Within r²SCAN+U, Mn₃CrP₄O₁₆ in Pm is found to have an electron effective mass along [010] of 0.99 m₀, an electron effective mass at 5° from the normal to the ab plane of 7.1 m₀ and an electron mass 5° off the a-axis of 34 m₀. Fe₂AgKCl₈ in P3̄m1 was studied in r²SCAN+U+rVV10, where its effective mass of conduction electrons within the a–b plane equals 8.2 m₀. Na₆Cu₉P₈O₃₂ in P1̄ was studied in r2SCAN meta-GGA, where its effective mass of electrons at an angle of 4° to the crystallographic b axis equals 49 m₀. PbRa₂Se₃ in Immm was studied in r²SCAN+rVV10, where its electron effective mass along [010] equals 0.095 m₀ and its electron effective mass along [100] equals 1.6 m₀. Within r2SCAN meta-GGA, AgRb₃Cs₄F₈ in C2/m is found to have a conduction-band effective mass at 12° from [101̄] of 0.62 m₀, an electron effective mass along [010] of 0.65 m₀ and a conduction-band effective mass at 24° from [101] of 0.69 m₀. Within r²SCAN+U, USmO₄ in R3̄m is found to have an effective mass of conduction electrons within the a–b plane of 10 m₀. Within r²SCAN+rVV10, C₁₅H₁₄O₅S in P1̄ is found to have a conduction-band effective mass at 4° from [110] of 22 m₀. Within r2SCAN meta-GGA, Na3AlF6 in Immm is found to have an electron effective mass along [010] of 0.59 m₀, an electron effective mass along [001] of 0.60 m₀ and an electron effective mass along [100] of 0.60 m₀.